DFT results

the reaction cyclo[CH(Si)CHCHCHCH]* → (Cp)* + Si* on Sc/Si-terminated ScSi(010) (axes c < a < b) was studied in r2SCAN+rVV10//rev-vdW-DF2 (remark: not checked against measurements; the program warned about an electronic state), where its reaction energy (each species adsorbed separately) equals -1.51 eV.

Within HSE06 on r2SCAN geometries, an O atom (bonded to 2 In and 2 Zn; to 3 In and 2 Zn without the defect; 2.78 Å from the defect) at an O vacancy (charge +2; the missing O was bonded to 1 In and 3 Zn; nearest metals Zn at 2.0 Å, Zn at 2.3 Å, In at 2.6 Å, Zn at 2.7 Å and Zn at 3.3 Å) in amorphous In-Zn oxide (In:Zn = 1:3) (remark: such values missed their lab check; a learned potential made the glass) is found to have a quadrupole coupling C_Q of ¹⁷O of 2.63 MHz.

Within transition-state theory on optB88-vdW//r2SCAN+rVV10, the reaction RuO4 → RuO3* + O* at a full inhibitor layer of hexafluoroacetylacetone (enol) (bound by Hhfac → C5HO2F6* + ½ H2; 2.7 per nm²) on Cu (111), bare (cell footprint 1.48 nm², gas pressure set to 10 Pa) (remark: not checked against measurements; an unconfirmed saddle; the inhibitors move aside, over an unknown barrier; the product can fall back, so it assumes a further step that takes 1 s; with estimated vibrations) is found to have a log10 of the net rate per site in s⁻¹, ignoring competing reactions (150 °C) of -10.4, a log10 of the net rate per site in s⁻¹, ignoring competing reactions (250 °C) of -8.3 and a log10 of the net rate per site in s⁻¹, ignoring competing reactions (350 °C) of -6.9.

Within RPBE, GB diffusion of O in bcc Mo (along the Σ5(210)[001] STGB) (remark: the same calculation in r2SCAN missed its lab check) is found to have an activation energy including any defect formation (along [001]) of 0.73 eV and an activation energy including any defect formation (along [1-20]) of 1.59 eV.

Within RPBE//r2SCAN+rVV10, the reaction PH2* → PH* + H* (decomposition of an adsorbed fragment; the group's H moves to a surface C atom that is bonded to its site) at two bonded surface atoms (Si-PH2 and bare C) on otherwise H-covered 4H-SiC(11-20) (1.07 nm² cell) (remark: r2SCAN+rVV10 missed its lab check on barriers) is found to have an activation barrier of 0.95 eV and a reverse barrier of 1.72 eV.

Within scalar-relativistic r2SCAN, the indium–iridium neutral-atom pair in isolation (for the lowest-energy unrestricted determinant found) is found to have a net number of unpaired spins (1.1 Å apart) of 0.00, a net number of unpaired spins (1.2 Å apart) of 0.00, a net number of unpaired spins (1.3 Å apart) of 0.00, a net number of unpaired spins (1.4 Å apart) of 0.00, a net number of unpaired spins (1.5 Å apart) of 0.00 and a net number of unpaired spins (1.6 Å apart) of 0.00.

Within transition-state theory on PBE0-D3(BJ) with Lindemann falloff, the gas-phase reaction Al(CH3)ClI → AlI + CH3Cl (remark: the same calculation in ωB97M-V missed its lab check on main-group rates) is found to have a log10 of the rate constant in s⁻¹ (300 °C, in 100 Pa of N2) of -24.3.

Within ωB97M-V//r2SCAN+rVV10, atomic H adsorbed on fluorinated α-Al2O3(0001), with 15.3 bridging F per nm² (areal density of adsorbates: 0.73 nm⁻²) (remark: not checked against measurements) is found to have an adsorption energy (negative if bound) of 0.01 eV and an adsorption energy (against half a free H2 molecule) of 2.37 eV.

The point defect Si(Zr) in monoclinic O2Zr (spin magnetic moments of 0 and 1 μB in charge states 0 and -1, respectively, metastable in charge state 0) was studied in r²SCAN (remark: from an extrapolated curve; such values missed their lab check), where its relaxation energy (charge -1, from the geometry of charge 0) equals 1.37 eV and its Huang Rhys factor (charge -1, from the geometry of charge 0) equals 48.

missing oxygen atom in amorphous In-Zn oxide with an In-to-Zn atomic ratio of 1:1 (N = 162 atoms, sample 3) was studied in HSE06 + transition-state theory with r2SCAN prefactors (remark: a learned potential made the glass; not checked against measurements), where its log10 of the defect's diffusivity in cm²/s (charge +2, at 100 °C) equals -15.4, its log10 of the defect's diffusivity in cm²/s (charge +2, at 200 °C) equals -12.9, its log10 of the defect's diffusivity in cm²/s (charge +2, at 300 °C) equals -11.2 and its log10 of the defect's diffusivity in cm²/s (charge +2, at 400 °C) equals -10.1.

Within rev-vdW-DF2//r2SCAN+rVV10, the reaction InCl* + F* + SiCl4(g) → InCl2* + SiFCl3(g) at a top In atom (originally bonded to 3 O and 3 F) on fluorinated bixbyite In2O3(111), with 3.4 F per nm² (1.78 nm² cell) (remark: not checked against measurements; a state may be metastable) is found to have a reaction energy of the ligand's uptake of -0.78 eV.

Within rev-vdW-DF2, the MoSi2(10-11) surface reaction MoOI2* → MoI2* + O* (hexagonal crystal structure, Si-terminated slab) is found to have a Mo-O distance in the transition state (breaking bond) of 2.21 Å, a magnitude of the transition state's imaginary frequency (rigid slab) of 62 cm-1, a net Bader charge on the adsorbate in the transition state of -1.41 e and a zero-point correction to the forward barrier of -0.02 eV.

Within r2SCAN with a full core hole, an O atom (neighbours Ga at 1.84 Å (which has 4 O), Ga at 2.09 Å (5 O), Zn at 2.25 Å (5 O), In at 2.25 Å (6 O)) in a-InGaZnO4 (quenched, defect-free, sample ID 1, 1 eV broadening applied, energy calibrant: measured ZnO peak) (remark: not checked against measurements; a learned potential made the glass) is found to have a peak cross-section of the O K-edge absorption (1st of 2 peaks) of 1.19 Mb and a peak cross-section of the O K-edge absorption (2nd of 2 peaks) of 0.91 Mb.

An O atom (bonded to 3 In; 3.09 Å from the defect) at interstitial H (charge -1; as a hydroxyl; nearest metals Ga at 2.5 Å, Zn at 2.7 Å, In at 2.7 Å, Zn at 3.1 Å and In at 3.2 Å) in amorphous multicomponent oxide with In, Ga and Zn cations in a mole ratio of 4:1:1 was studied in r²SCAN (remark: not checked against measurements; a learned potential made the glass; it may ionize in a larger cell; metals trap two of the electrons, and in HSE06 such forms are almost never as stable as charge +1; without the cell's charged background, about 0.2 eV higher per unit of positive charge; with the core hole its sign may differ), where its initial-state O 1s binding-energy shift (relative to its element's mean in the defect-free film) equals -0.91 eV and its initial-state O 1s binding-energy shift (relative to the same atom without the defect) equals -0.05 eV.

Within r2SCAN+rVV10//rev-vdW-DF2, Ta(NH)Br(ads) → TaNBr(ads) + H(ads) on ε-TaN(10-11) (N termination) (remark: this method puts whole depositions too far uphill) is found to have a reaction energy (each species adsorbed separately) of -0.69 eV.

The reaction Hf(NMe2)4 → Hf(NMe2)3* + NMe2* (Hf(NMe2)4 = tetrakis(dimethylamido)hafnium) at a full inhibitor layer of butanethiol (bound by BuSH → C4H9S* + H*; 5.1 per nm²) on bare C54-TiSi2(001) slab (simulation cell cross-section 1.57 nm²) was studied in optB88-vdW//r2SCAN+rVV10 (remark: not checked against measurements; a surface atom is drawn up, over an unknown barrier; from a constrained structure, not a true saddle; includes a rearrangement of the surface; other bonds change too; the inhibitors move aside, over an unknown barrier; the slab has a lower form), where its transition-state energy (relative to the separated reactants) equals 2.65 eV, its activation barrier (from the adsorbed state) equals 3.42 eV and its shift of the transition-state energy by the inhibitor (inhibited less uninhibited surface, each at its best site) equals 5.35 eV.

The reaction Ga* + 3 F* + Ga(NMe2)3(g) → Ga vacancy + GaF2(NMe2)(g) + GaF(NMe2)2(g) at a top Ga atom (originally bonded to 3 F and 2 O) on fluorinated β-Ga2O3(010), with 11.6 F per nm² (1.37 nm² cell) was studied in HSE06-D3(BJ)//r2SCAN+rVV10 (remark: r2SCAN+rVV10 missed its lab check on which materials etch; the surface is metastable, as it has a lower form), where its overall reaction energy per atom removed equals 3.86 eV.

Pt on free-standing pristine 1L 1H-MoS2 under +4% biaxial strain (tensile) was studied in HSE06+rVV10 on r2SCAN+rVV10 geometries (remark: the same calculation in r2SCAN+rVV10 missed its lab check), where its binding energy (at its deepest site, against the free atom, positive if bound) equals 3.16 eV and its energy relative to the free atom (at the transition state for passing through) equals -1.39 eV.

HF2⁻-induced B–O cleavage of the anionic cluster [B(OH)F2-OSiH3]⁻ (a borosilicate glass model) in water (3 further explicit waters, etchant at 1 mol/L, an alternative to the lowest path found, dissociative path) was studied in PBE0-D3(BJ)/SMD//B3LYP-D4 (remark: this method missed its lab check; continuum solvation is poor at so high a charge), where its Gibbs energy barrier at 25 °C (largest rise from the reactants or any minimum reached first) equals 91.9 kJ/mol.

A Zn atom (neighbours O at 2.00, 2.00, 2.03 and 2.05 Å; H at 1.76 Å; nearest metal Zn at 2.99 Å; 1.76 Å from the defect) at interstitial H (charge 0; as H on metal; nearest metals Zn at 1.8 Å, Zn at 1.9 Å, Zn at 2.9 Å, Zn at 2.9 Å and Ga at 3.2 Å) in amorphous multicomponent oxide with In, Ga and Zn cations in a mole ratio of 1:1:4 was studied in LAK on r2SCAN geometries (remark: a learned potential made the glass; the isotropic part lacks core polarization; this form is never the stable one in HSE06), where its isotropic ⁶⁷Zn hyperfine coupling equals -49.4 MHz, its principal ⁶⁷Zn hyperfine value (smallest in size) equals -35.0 MHz, its principal ⁶⁷Zn hyperfine value (middle in size) equals -48.7 MHz and its principal ⁶⁷Zn hyperfine value (largest in size) equals -64.4 MHz.

H2 adsorbed on amorphous SiO2 with 4.1 OH per nm², carrying the product of O-H* + Ru(dmpd)2 → O-Ru(dmpd)* + Hdmpd (simulation cell cross-section 1.45 nm²) was studied in optB88-vdW//r2SCAN+rVV10 (remark: not checked against measurements; one patch of a glass that a learned potential made; the precursor's own reaction is doubtful; the slab has a lower form), where its molecular adsorption energy (negative if bound) equals -0.49 eV.

Within r2SCAN+rVV10//rev-vdW-DF2, the reaction iPr-amd* → CH3CH(CH2)NC(CH3)NCH(CH3)CH3* + H* on Co/Si-terminated CoSi(100) (iPr-amd: N,N'-diisopropylacetamidinate) (remark: the same calculation in rev-vdW-DF2 missed its lab check; the slab's lower magnetic state isn't used) is found to have an activation barrier from the adsorbed reactant of 0.54 eV.

a free-standing (112) film of 8 cation layers cut from tetragonal (P42/nmc) HfO2 (indexed on a 3.6 × 3.6 × 5.2 Å cell, with 1 NH3 taken up on each face per 36 Å² cell) was studied in LDA on r2SCAN+rVV10 geometries (remark: not checked against measurements; it may have no barrier to the lower form; only metastable), where its surface energy (mean of both faces, relative to the crystal and free NH3 at 0 K) equals 1.09 J/m², its energy relative to the bulk monoclinic (P21/c) phase and free NH3 at 0 K equals 422.6 meV per cation and its energy change from the bare film (per NH3 taken up, negative if favorable) equals -1.877 eV.

Within r2SCAN+rVV10//rev-vdW-DF2, the reaction NH3* → NH2* + H* on Si-terminated HfSi(210) (axes b < c < a) (remark: not checked against measurements) is found to have a reaction energy (each species adsorbed separately) of 0.30 eV.